{"compound": "Ti-doped tetragonal Hf0.5Zr0.5O2 (P42/nmc) with 6.25% of the cation sites substituted", "system": "clamped to the polar phase's (001) plane at -2% biaxial strain, in its own lowest orientation, one quasi-random Hf15Zr15Ti2O64 cell", "method": "r²SCAN", "remark": "not checked against measurements; the tetragonal cell has distorted in this method", "minimum pseudocubic lattice parameter [Å]": 4.930, "intermediate pseudocubic lattice parameter [Å]": 5.160, "maximum pseudocubic lattice parameter [Å]": 5.167}
{"compound": "(2×1) Ge(100) with one hydrogen atom chemisorbed on each atom of the surface dimers", "system": "etch step (*Ge)2(*GeH)GeH + H2O(g) → (*Ge)2GeH(OH) + *GeH2 (H2O breaking the Ge-Ge dimer bond), 1.28 nm² cell", "method": "HSE06-D3(BJ)//r2SCAN+rVV10", "remark": "its k-points omit Γ, so the gap may be too wide", "calculated energy gap Eg of the thin slab with its surface states prior to the reaction [eV]": 1.74, "slab valence band maximum (VBM) including surface states, relative to vacuum, before reaction [eV]": -5.11, "E_LUMO − E_vac of the slab before reaction [eV]": -3.37, "calculated thin-slab energy gap at the reaction saddle point, taking surface states into account [eV]": 1.72, "calculated E_gap (thin slab, incl. surface states, products adsorbed) [eV]": 1.85}